First-principles data

## (Ca, Hf)-codoped w-Al0.75Sc0.25N with Ca on 8.33% and Hf on 8.33% of cation sites, σ = 0, monodomain, single SQS configuration, Al28Sc12Hf4Ca4N48
LDA results
remark: not checked against measurements
piezoelectric stress constant e33: 3.04 C m⁻²
piezoelectric stress constant e31: -0.83 C m⁻²
piezoelectric stress constant e15: -0.27 C m⁻²
effective piezoelectric stress coefficient e31,f of a clamped film: -3.35 C m⁻²

## polar orthorhombic (Pca21) HfO2 with Sc on 12.5% of the cation sites and compensating vacancies on 3.12% of the O sites, stress-free, one quasi-random Hf28Sc4O62 cell, single domain, axis 1 the long one and 3 along the polarization as counted from fluorite
LDA results
remark: not checked against measurements
piezoelectric stress constant e33: -1.00 C m⁻²
piezoelectric stress constant e31: -0.55 C m⁻²
piezoelectric stress constant e32: -0.95 C m⁻²
piezoelectric stress constant e15: 0.00 C m⁻²
piezoelectric stress constant e24: 0.66 C m⁻²

## Be-substituted polar orthorhombic ZrO2 with Be on 3.12% of cation sites and 1.56% of the O sites vacant to compensate it, (111) layer strained biaxially by +2%, random alloy modelled by a single Zr31BeO63 SQS, no domain walls, long axis as 1 and polarization direction as 3, fluorite taken as the nonpolar reference
r2SCAN results
remark: not checked against measurements; the polar phase is strongly distorted
piezoelectric stress constant e33: -1.89 C m⁻²
piezoelectric stress constant e31: -2.70 C m⁻²
piezoelectric stress constant e32: -2.22 C m⁻²
piezoelectric stress constant e15: -0.17 C m⁻²
piezoelectric stress constant e24: 0.80 C m⁻²

## Er-substituted polar orthorhombic Hf0.5Zr0.5O2 with Er on 18.8% of cation sites and 4.69% of the O sites vacant to compensate it, no applied stress, random alloy modelled by one Hf13Zr13Er6O61 SQS, single-domain, axis convention: 1 the longest axis, 3 parallel to P on the fluorite-referenced branch
LDA results
remark: not checked against measurements; the polar phase is strongly distorted; a more distorted form of the stress-free polar phase is lower; functionals disagree widely
piezoelectric stress constant e33: 0.25 C m⁻²

## Zr-doped wurtzite AlN with Zr on 12.5% of cation sites and charge-compensating vacancies on 4.17% of cation sites, σ = 0, monodomain, single SQS configuration, Al40Zr6N48
r²SCAN+rVV10 results
remark: not checked against measurements
piezoelectric stress constant e33: 2.32 C m⁻²
piezoelectric stress constant e31: -0.57 C m⁻²
piezoelectric stress constant e15: -0.26 C m⁻²
effective piezoelectric stress coefficient e31,f of a clamped film: -1.53 C m⁻²

## Y-substituted polar orthorhombic HfO2 with Y on 6.25% of cation sites and 1.56% of the O sites vacant to compensate it, (001) layer strained biaxially by -2%, random alloy modelled by a single Hf30Y2O63 SQS, no domain walls, long axis as 1 and polarization direction as 3, fluorite taken as the nonpolar reference
r2SCAN results
remark: not checked against measurements
piezoelectric stress constant e33: -0.66 C m⁻²
piezoelectric stress constant e31: -0.79 C m⁻²
piezoelectric stress constant e32: -1.39 C m⁻²
piezoelectric stress constant e15: -0.02 C m⁻²
piezoelectric stress constant e24: 0.74 C m⁻²

## wurtzite GaN with Lu on 16.7% of the cation sites, (0001) film at +3% biaxial strain, one quasi-random Ga40Lu8N48 cell, single domain
r²SCAN+rVV10 results
remark: not checked against measurements
piezoelectric stress constant e33: 1.92 C m⁻²
piezoelectric stress constant e31: -0.33 C m⁻²
piezoelectric stress constant e15: -0.13 C m⁻²
effective piezoelectric stress coefficient e31,f of a clamped film: -1.13 C m⁻²

## Pca2₁ Hf0.5Zr0.5O2 with Sc on 12.5% and Ta on 12.5% of the cation sites, no applied stress, random alloy modelled by one Hf12Zr12Sc4Ta4O64 SQS, single-domain, axis convention: 1 the longest axis, 3 parallel to P on the fluorite-referenced branch
LDA results
remark: not checked against measurements
piezoelectric stress constant e33: -1.58 C m⁻²
piezoelectric stress constant e31: -1.47 C m⁻²
piezoelectric stress constant e32: -1.55 C m⁻²
piezoelectric stress constant e15: -0.24 C m⁻²
piezoelectric stress constant e24: 0.71 C m⁻²